Computed values

According to r²SCAN, U2Re2C3 (space group C2/m) has a nearest-neighbour bond length d(Re–C) of 2.06 Å and a nearest-neighbour bond length d(U–C) of 2.47 Å.

According to r²SCAN, YHf3F15 (space group P-1) has a nearest-neighbour bond length d(Hf–F) of 1.98 Å and a nearest-neighbour bond length d(Y–F) of 2.22 Å.

According to r2SCAN+rVV10, C$_{12}$N$_{2}$F$_{10}$ (space group C2/c) has a d$_{NN}$(N–N) of 1.27 Å, a nearest-neighbour bond length d(C–F) of 1.32 Å and a nearest-neighbour bond length d(C–N) of 1.39 Å.

According to r²SCAN, Y$_{2}$CoAl$_{3}$ (space group R$\bar{3}$m) has a nearest-neighbour bond length d(Co–Al) of 2.70 Å and a nearest-neighbour bond length d(Y–Al) of 3.16 Å.

At the r2SCAN+U level, LiCr$_{2}$F$_{6}$ (space group Pc) shows a nearest-neighbour bond length d(Cr–F) of 1.88 Å and a nearest-neighbour bond length d(Li–F) of 1.93 Å.

At the r2SCAN+rVV10 level, Fr$_{3}$NaCl$_{4}$ (space group Amm2) shows a nearest-neighbour bond length d(Na–Cl) of 2.65 Å and a nearest-neighbour bond length d(Fr–Cl) of 3.46 Å.

According to r²SCAN, Mn$_{3}$CoAsP$_{3}$ (space group Pm) has a nearest-neighbour bond length d(Mn–P) of 2.21 Å, a nearest-neighbour bond length d(Co–P) of 2.26 Å and a nearest-neighbour bond length d(Mn–As) of 2.38 Å.

At the r²SCAN level, YbFeOSe (space group P6$_{3}$mc) shows a nearest-neighbour bond length d(Fe–O) of 1.88 Å, a nearest-neighbour bond length d(Yb–O) of 2.30 Å and a nearest-neighbour bond length d(Fe–Se) of 2.44 Å.

At the r2SCAN+U level, CsFeBP$_{3}$O$_{11}$ (space group Pnma) shows a nearest-neighbour bond length d(B–O) of 1.45 Å, a nearest-neighbour bond length d(P–O) of 1.49 Å, a nearest-neighbour bond length d(Fe–O) of 1.97 Å and a nearest-neighbour bond length d(Cs–O) of 3.18 Å.

At the r²SCAN level, Ta$_{3}$WMo$_{8}$ (space group Immm) shows a d$_{NN}$(Mo–Mo) of 2.71 Å, a nearest-neighbour bond length d(W–Mo) of 2.76 Å and a nearest-neighbour bond length d(Ta–Mo) of 2.77 Å.

According to r²SCAN, Ta$_{5}$Ge (space group Cmmm) has a d$_{NN}$(Ta–Ta) of 2.79 Å and a nearest-neighbour bond length d(Ta–Ge) of 2.82 Å.

According to r²SCAN, TiCuGe (space group I4/mmm) has a nearest-neighbour bond length d(Cu–Ge) of 2.52 Å and a nearest-neighbour bond length d(Ti–Ge) of 2.59 Å.

According to r²SCAN, Sc$_{2}$Co$_{3}$Al$_{9}$ (space group Cmcm) has a nearest-neighbour bond length d(Co–Al) of 2.40 Å and a nearest-neighbour bond length d(Sc–Al) of 2.86 Å.

According to r²SCAN, La8FeRh2 (space group C2/m) has a nearest-neighbour bond length d(La–Fe) of 2.61 Å and a nearest-neighbour bond length d(La–Rh) of 2.62 Å.

According to r²SCAN, Ti$_{4}$C$_{2}$BiAs (space group P$\bar{6}$m2) has a nearest-neighbour bond length d(Ti–C) of 2.15 Å, a nearest-neighbour bond length d(Ti–As) of 2.61 Å and a nearest-neighbour bond length d(Ti–Bi) of 3.02 Å.

At the r²SCAN level, GdU4N4S5 (space group I4/mmm) shows a nearest-neighbour bond length d(U–N) of 2.20 Å, a nearest-neighbour bond length d(Gd–S) of 2.69 Å and a nearest-neighbour bond length d(U–S) of 2.93 Å.

At the r²SCAN level, Y$_{2}$Pt$_{3}$Ge (space group R$\bar{3}$m) shows a nearest-neighbour bond length d(Pt–Ge) of 2.64 Å and a nearest-neighbour bond length d(Y–Pt) of 3.08 Å.

At the r²SCAN level, Ca$_{2}$Au$_{7}$Ga$_{2}$ (space group C2/m) shows a nearest-neighbour bond length d(Au–Ga) of 2.57 Å, a d$_{NN}$(Au–Au) of 2.78 Å and a nearest-neighbour bond length d(Ca–Au) of 3.04 Å.

According to r2SCAN+rVV10, C14H9F3N4O (space group P-1) has a nearest-neighbour bond length d(H–N) of 1.04 Å, a nearest-neighbour bond length d(C–H) of 1.08 Å, a nearest-neighbour bond length d(C–O) of 1.25 Å, a nearest-neighbour bond length d(C–N) of 1.30 Å, a d$_{NN}$(N–N) of 1.33 Å and a nearest-neighbour bond length d(C–F) of 1.34 Å.

According to r²SCAN, Mn$_{4}$Ir$_{2}$GaSi (space group P$\bar{4}$m2) has a nearest-neighbour bond length d(Ir–Si) of 2.60 Å, a nearest-neighbour bond length d(Mn–Ir) of 2.60 Å, a d$_{NN}$(Mn–Mn) of 2.63 Å and a nearest-neighbour bond length d(Mn–Ga) of 2.66 Å.

At the r²SCAN level, Ra2MgPaO6 (space group Fm-3m) shows a nearest-neighbour bond length d(Mg–O) of 2.13 Å, a nearest-neighbour bond length d(Pa–O) of 2.15 Å and a nearest-neighbour bond length d(Ra–O) of 3.03 Å.

At the r2SCAN+rVV10 level, RbBeSnCl$_{5}$ (space group C2/c) shows a nearest-neighbour bond length d(Be–Cl) of 2.03 Å, a nearest-neighbour bond length d(Sn–Cl) of 2.68 Å and a nearest-neighbour bond length d(Rb–Cl) of 3.10 Å.

At the r2SCAN+rVV10 level, TbPo (space group Fm$\bar{3}$m) shows a nearest-neighbour bond length d(Tb–Po) of 3.15 Å.

According to r²SCAN, Mn$_{2}$Pd$_{3}$Sn (space group C2/m) has a nearest-neighbour bond length d(Mn–Pd) of 2.66 Å and a nearest-neighbour bond length d(Pd–Sn) of 2.74 Å.